monoclinic hafnium oxide [P2₁/c], oxygen vacancy, charge +1, spin 1/2, on the O site with 3 Hf at a mean 2.08 Å, about C1 symmetry, nucleus: Hf with 7 O at 2.04 to 2.24 Å, 6.25 Å from the atom with the most spin by hybrid DFT (HSE06) (remark: hardly checked against measurements for such a metal; the orbital term is left out, and may be large; the isotropic part lacks core polarization) → isotropic hyperfine coupling constant of ¹⁷⁷Hf 10.9 MHz, dipolar ¹⁷⁷Hf hyperfine coupling constant T (A∥ = a_iso + 2T) 0.47 MHz
InGaZnO₄ (amorphous), O atom (bonded to 2 In and 2 Zn; 3.37 Å from the defect) at interstitial H (charge +1; as a hydroxyl; nearest metals Zn at 2.4 Å, Zn at 2.5 Å, Zn at 2.5 Å, In at 2.7 Å and Ga at 2.9 Å) by LAK on r2SCAN geometries (remark: such values missed their lab check; a learned potential made the glass) → ¹⁷O quadrupolar coupling constant C_Q 1.19 MHz
diamond cubic silicon, nitrogen at a substitutional site, defect charge of +1 by DFT (r2SCAN) → on-site IFC of N (isotropic) 9.2 eV/Å²
gas-phase reaction GeMe3(OEt) → GeHMe3 + MeCHO by CCSD(T)//PBE0-D3(BJ) (remark: not checked against measurements) → ΔrH(298 K) 106.2 kJ/mol
gaseous 1,2,4-triazole, N atom (bonded to 2 C), isolated molecule by PBEsol ΔSCF on r2SCAN+rVV10 geometries → N 1s photoelectron peak position on a vacuum-referenced binding-energy scale calibrated with one experimental line 405.11 eV, N 1s BE shift from N with 3 bonded H neighbors in NH₃ vapor -0.41 eV
aqueous cleavage of the Si-O bond of Si(OH)3-OSO2OH (a cluster model of SiO2 in sulfuric acid) by water (helped by H3PO4), 3 extra explicit H2O, [etchant] = 1 M, associative pathway by ωB97M-V/SMD//B3LYP-D4 (remark: this method missed its lab check; the change with temperature is unreliable) → ΔG‡ at 80 °C (maximum rise in G from the reactants or any prior minimum) 39.8 kJ/mol, log10 k (Eyring, per bond, k in s⁻¹, 80 °C, 1 M etchant) 7.0, ΔG‡ at 160 °C (maximum rise in G from the reactants or any prior minimum) 42.6 kJ/mol, log10 k (Eyring, per bond, k in s⁻¹, 160 °C, 1 M etchant) 7.8
orthorhombic zirconium monosilicide [Cmcm], Zr_Si–V_Si defect complex by RPBE + transition-state theory with r2SCAN vibrations (remark: the same calculation in r2SCAN missed its lab check on diffusion in compounds; a lower path may exist) → log10(D_defect,b / cm² s⁻¹) at 300 °C -36.4
a-GaZnO (Ga:Zn = 5:1), O atom (neighbours Ga at 1.90 Å (which has 5 O), Ga at 1.91 Å (4 O), Ga at 1.92 Å (4 O); 2.31 Å from the defect) at interstitial H (charge 0; as H on metal; nearest metals Ga at 2.0 Å, Ga at 2.4 Å, Ga at 2.9 Å, Ga at 3.0 Å and Ga at 3.0 Å) by DFT (r2SCAN) (remark: a learned potential made the glass; this form is never the stable one in HSE06) → s-like net spin within the atom's PAW radius 0.008 electrons, atomic p spin population (PAW sphere) 0.069 electrons
pair of neutral C and Sn atoms in vacuum, lowest state found, repulsive part of V(R), classical collision of moving C with stationary Sn, lab-frame projectile energy by scalar-relativistic r2SCAN (remark: not checked against measurements) → nuclear stopping cross-section S_n(E) at E = 110 eV 49.9 eV Å², nuclear stopping cross-section S_n(E) at E = 330 eV 86.1 eV Å², nuclear stopping cross-section S_n(E) at E = 1101 eV 139 eV Å², nuclear stopping cross-section S_n(E) at E = 3304 eV 182 eV Å²
bare (110) face of molybdenum, reaction Mo(PhEt)2 → Mo(PhEt)* + PhEt* (Mo(PhEt)2 = bis(ethylbenzene)molybdenum) at a full inhibitor layer of bis(dimethylamino)dimethylsilane (bound by SiMe2(NMe2)2 → SiC6H17N2* + ½ H2; 2.0 per nm²), 1.54 nm² of surface per supercell by optB88-vdW//r2SCAN+rVV10 (remark: not checked against measurements; a higher saddle may lie on the way; from a constrained structure, not a true saddle; the inhibitors move aside, over an unknown barrier) → transition-state energy relative to the adsorbed state 4.04 eV
amorphous SiO2 with 4.1 OH per nm², reaction O-H* + MoO2Cl2 → O-MoO2Cl* + HCl at a full inhibitor layer of 2,2,6,6-tetramethyl-3,5-heptanedione (enol) (bound by Hthd + OH* → C11H19O2* + H2O; 1.4 per nm²), less one molecule per cell,, 1.45 nm² cell by r2SCAN+rVV10 (remark: one patch of a glass that a learned potential made; the slab has a lower form) → Bader atomic charge of the O atom taking part in the reaction, at the transition state -1.42 e, Bader atomic charge of the H atom taking part in the reaction, at the transition state 0.52 e, Bader atomic charge of the Mo atom taking part in the reaction, at the transition state 2.62 e, Bader atomic charge of the Cl atom taking part in the reaction, at the transition state -0.56 e
ruthenium in place of an tantalum atom in amorphous Ta₄N, site-averaged by PBEsol on r2SCAN geometries (remark: not checked against measurements; a learned potential made the glass) → ΔE_sub, reference: bulk Ru, bulk Ta 0.17 eV